Simulation summary

DFT (PBEsol) gives Co₄GeSi in P4/mmm a volume of 12.3 Å³ per atom.
B1WC gives ZnAlBSe₄ in I4̄ (in the ZnAlBS₄ lattice) a calculated smallest direct gap of 3.481 eV.
DFT-LDA predicts that GaZn₅ in P3̄m1 has a formation energy of 0.04 eV per atom.
DFT (r2SCAN) predicts that LuCuO₂ in R3̄m (biaxially strained by +2% in the (101̄0) plane) (remark: without LO-TO splitting) has a highest zone-center phonon frequency of 657 cm⁻¹.
DFT (r2SCAN) gives Y₂BiO₂ in I4/mmm (remark: without LO-TO splitting) a highest zone-center phonon frequency of 537 cm⁻¹.
SevenNet-l3i5 (machine-learned potential) gives Zr2As in I4/mmm (remark: without LO-TO splitting) a highest zone-center phonon frequency of 244 cm⁻¹.
DFT (PBEsol) predicts that cubic Cu₃N (+3% uniaxial strain parallel to [111]) has an energy relative to the unstrained cell of 1.812 meV/atom and a uniaxial stress, positive in tension of 1.644 GPa.
PET-OMat-S (machine-learned potential) predicts that Hf₂ZrTi₃Nb₃Pd₃ in Cmm2 has a formation energy of -0.34 eV per atom.
DFT (PBEsol) gives Ga₄BiAs₃ in P4̄3m (remark: without LO-TO splitting) a highest zone-center phonon frequency of 241 cm⁻¹.
hybrid DFT (HSE06) gives rock-salt InN in Fm3̄m (+3% uniaxial strain parallel to [110]) a lowest optical phonon at the zone centre (negative if imaginary) of 218.1 cm⁻¹.
MACE-MPA-0+D3(BJ) (machine-learned potential) gives NaBGeO₄ in I4̄ (remark: without LO-TO splitting) a highest zone-center phonon frequency of 903 cm⁻¹.
rVV10 gives Hg₄Br₅ClI₂ in Fmm2 a volume of 34.6 Å³ per atom.
vdW-DF2 gives Ta3Nb3S4 in Amm2 a calculated band gap of 0.00 eV.
DFT (r2SCAN) predicts that AuSi in Pnma has a lowest optical phonon at the zone centre (negative if imaginary) of 46.08 cm⁻¹.
DFT (PBEsol) gives Si₃C in P31m a longitudinal speed of sound in a polycrystal of 9.760 km/s, a transverse speed of sound in a polycrystal of 5.813 km/s and an elastic Debye temperature of 782.5 K.
DFT (r2SCAN) gives In3BiPt in Cm a density of 9.328 g/cm³, a mean distance to the nearest neighbour of 2.793 Å, a mean distance from Bi to its 7 nearest neighbours of 3.174 Å and a mean distance from Pt to its 7 nearest neighbours of 2.781 Å.
PET-OMat-S (machine-learned potential) predicts that NbPd₂ in Immm (biaxially strained by -1% in the (100) plane) has a volume of 15.8 Å³ per atom.
PET-OMAD-S (machine-learned potential) predicts that In5As2Sb3 in Imm2 has a formation energy of -0.11 eV per atom.
HSE06+D3(BJ) predicts that ZrTeSe₂S₂ in P1̄ has a calculated band gap of 1.14 eV.
DFT (r2SCAN) predicts that MgZn₂CdSTe₃ in Pm has a formation energy of -0.76 eV per atom.
optB88-vdW gives TaVGe in P4/nmm a calculated band gap of 0.00 eV.
rVV10 predicts that Pt₂Se₃Te in P3m1 (under an applied pressure of 1 GPa) (remark: without LO-TO splitting) has a highest zone-center phonon frequency of 201 cm⁻¹.
MS2 gives InAl₂AsSb₂ in P3m1 a calculated smallest direct gap of 0.198 eV.
DFT (PBEsol) predicts that ScCdNi₄ in F4̄3m (+2% uniaxial strain parallel to [001]) has a lowest optical phonon at the zone centre (negative if imaginary) of 128.7 cm⁻¹.
PET-OMat-S (machine-learned potential) predicts that Rh2Ga2Sn in P-3m1 (remark: without LO-TO splitting) has a highest zone-center phonon frequency of 223 cm⁻¹.
rVV10 predicts that RhAlCl₆ in C2 has a lowest optical phonon at the zone centre (negative if imaginary) of 115.1 cm⁻¹.
hybrid DFT (HSE06) predicts that La2TaVO8 in I-4m2 (remark: doubtful: it includes the strain energy of another functional's geometry) has an energy of mixing from LaVO4 and LaTaO4 in the I41/amd structure of 2.446 meV/atom.
DFT (PBEsol) predicts that W2B in I4/mcm has a calculated band gap of 0.00 eV. As measured, it has a band gap of 0 eV (a metal, no gap).
DFT (PBEsol) gives MoRh₂Al in P4/mmm a shear modulus (Hill average) of 142.9 GPa, a Young's modulus (Hill average) of 360.6 GPa, an elastic constant C11 of 476.5 GPa, an elastic constant C12 of 101.7 GPa, an elastic constant C13 of 187.6 GPa and an elastic constant C33 of 363.9 GPa.
r²SCAN+rVV10 predicts that CaMnBr₅Cl in P1 has a volume of 29.1 Å³ per atom.
DFT (r2SCAN) predicts that ilmenite ZnSnO₃ (remark: without LO-TO splitting) has a highest zone-center phonon frequency of 633 cm⁻¹.
vdW-DF2 gives LaCoC₂ in Amm2 a calculated band gap of 0.00 eV.